DFT results

unsupported (100) nanosheet comprising 6 cationic layers of m-ZrO₂ (P21/c), H₂O adsorbed on both faces, 4 per 28 Å² on each by r²SCAN+rVV10 (remark: not checked against measurements; some molecules are loosely bound and turn easily; sensitive to the arrangement of H) → change from the bulk in the spacing between cation layers 1 and 2 (counted from the face with the higher vacuum level) 0.0 %, change from the bulk in the spacing between cation layers 2 and 3 (counted from the face with the higher vacuum level) 0.0 %, change from the bulk in the spacing between cation layers 3 and 4 (counted from the face with the higher vacuum level) 0.1 %, change from the bulk in the spacing between cation layers 4 and 5 (counted from the face with the higher vacuum level) 0.0 %, change from the bulk in the spacing between cation layers 5 and 6 (counted from the face with the higher vacuum level) 0.0 %
two-atom system of uncharged Ne and Sr in free space, lowest electronic state found, classical scattering, repulsive part of the potential, vs. center-of-mass energy by scalar-relativistic ωB97M-V (remark: not checked against measurements) → momentum-transfer cross section (at 100 eV) 3.15 Å², momentum-transfer cross section (at 300 eV) 1.79 Å², momentum-transfer cross section (at 1000 eV) 0.885 Å², momentum-transfer cross section (at 3000 eV) 0.397 Å²
InGaZnO4 in P2/m, Li on Zn's site next to N on O's site, Ga and Zn ordered in rows, charge -1, spin 1/2, on the O site with 2 Ga and 2 Zn at a mean 2.03 Å, about Cs symmetry, nucleus: O with 1 Zn at 2.05 Å and 3 In at 2.15 Å, 2.9 Å from the atom with the most spin by HSE06 → principal ¹⁷O hyperfine value (smallest in size) -4.45 MHz, principal ¹⁷O hyperfine value (middle in size) -4.75 MHz, principal ¹⁷O hyperfine value (largest in size) -14.8 MHz, core-polarization part of the isotropic ¹⁷O hyperfine coupling 2.45 MHz
Ge-Si bond-breaking step in wet etching of SiGe (modeled by the GeH(SiH₃)(OH)-SiH₃ cluster) by liquid water, +3 explicit H2O, pure H2O, direct, no adduct by ωB97M-V/SMD//B3LYP-D4 (remark: this method missed its lab check) → electronic energy of the reactant complex relative to the separated reactants -31.5 kJ/mol, electronic energy of the transition state relative to the separated reactants (Ge-O forms, Ge-Si breaks and H transfer) 123.4 kJ/mol, electronic energy of the product complex relative to the separated reactants -40.2 kJ/mol